Within a learned potential, on slabs that it relaxed and DFT didn't, KSi2P3 (C2/c, No. 15) is found to have a mean surface energy of the equilibrium shape, from slabs that a learned potential relaxed and DFT didn't of 0.58 J/m², a share of the equilibrium shape on its main form of face, from slabs that a learned potential relaxed and DFT didn't of 46 %, a flatness of the equilibrium shape, from slabs that a learned potential relaxed and DFT didn't of 1.74, an elongation of the equilibrium shape, from slabs that a learned potential relaxed and DFT didn't of 1.08 and a sphericity of the equilibrium shape, from slabs that a learned potential relaxed and DFT didn't of 0.83.